Calculated properties

Calculations on SnSi3C4 (P-43m) (+1.6% [111] uniaxial strain) with PBEsol yield a hole eff. mass (directional harmonic avg.) of 0.617 m_e, a strain-induced change in total energy of 3.899 meV atom⁻¹ and a uniaxial stress σ (positive in tension) of 6.608 GPa. With PET-OMAD-S (machine-learned potential), we obtain for InGa2P3 (Cmc2_1) (+1% [100] uniaxial strain) a volume per atom of 21.9 Å³ per atom.